{"compound": "Pd₂NiCo₃FeMn", "space_group": "C2/m", "method": "MACE-MPA-0 (machine-learned potential)", "volume [Å³ per atom]": 12.6}
{"compound": "A15 V3Au", "space_group": "Pm-3n", "method": "GGA-PBEsol", "density of states within about 0.4 eV of the Fermi level [states/eV per atom]": 1.395}
{"compound": "NiPtHf₂Si₂(11-20)", "space_group": "R3m", "system": "thickness t = 10.4 Å", "method": "HSE12s", "electron affinity [eV]": 3.87}
{"compound": "Zn5SSe4", "space_group": "I-4", "method": "PET-MAD-S 1.6 (machine-learned potential)", "energy of formation [eV per atom]": -0.90}
{"compound": "Co6Pd", "space_group": "R-3m", "system": "(11-20) surface, 6.3 Å film", "method": "r2SCAN meta-GGA", "surface energy [J/m²]": 2.23}
{"compound": "GaRuSr₄O₈", "space_group": "Cmmm", "system": "neutral point defect Srᵢ, supercell size: 28 atoms", "method": "PBEsol+DMFT", "remark": "not the ground state", "largest lasting moment of a d shell in the paramagnet [μB]": 1.697, "largest instantaneous moment of a d shell [μB]": 2.048}
{"compound": "yttrium zirconate", "space_group": "C2/m", "method": "DD-RSH-CAM", "computed widest gap near the Fermi level [eV]": 7.615, "computed gap between filled and empty levels [eV]": 7.615}
{"compound": "Ir₃Fe", "space_group": "Pm-3m", "system": "point defect Cd_{Fe}, substituted fraction x = 1/8", "method": "PBEsol+DMFT", "largest lasting moment of a d shell in the paramagnet [μB]": 0.920, "largest instantaneous moment of a d shell [μB]": 2.088}
{"compound": "Tl₂PdF₆(110)", "space_group": "Fm-3m", "system": "thickness t = 12.1 Å", "method": "r2SCAN meta-GGA", "computed smallest direct gap [eV]": 2.053}
{"compound": "Au₄KRbCs₆P₄", "space_group": "Cm", "method": "r2SCAN meta-GGA", "volume [Å³ per atom]": 34.0}
{"compound": "Co₄TaZr", "space_group": "F-43m", "method": "r2SCAN meta-GGA", "density of states within about 0.4 eV of the Fermi level [states/eV per atom]": 1.047, "spin polarisation near the Fermi level [%]": 4.66, "largest spin moment on one atom [μB]": 1.432}
{"compound": "copper(I) dicyanamide", "space_group": "Cmcm", "method": "HISS", "computed widest gap near the Fermi level [eV]": 3.977, "computed gap between filled and empty levels [eV]": 3.977}
{"compound": "RuY₆Sb₂(10-10)", "space_group": "P-62m", "system": "thickness t = 21.1 Å", "method": "r2SCAN meta-GGA", "computed band gap [eV]": 0.00}
{"compound": "B2 CuPd", "system": "point defect Re_{Pd}, substituted fraction x = 1/16", "method": "AM05", "remark": "doubtful: it includes the strain energy of another functional's geometry", "substitution energy [eV]": 2.01}
{"compound": "Ca2PtPd3Ga4", "space_group": "P-4m2", "method": "r2SCAN meta-GGA", "density of states within about 0.4 eV of the Fermi level [states/eV per atom]": 0.440}
{"compound": "Zn₂HfMg", "space_group": "Fm-3m", "method": "HSE06 hybrid DFT", "density of states within about 0.4 eV of the Fermi level [states/eV per atom]": 0.267}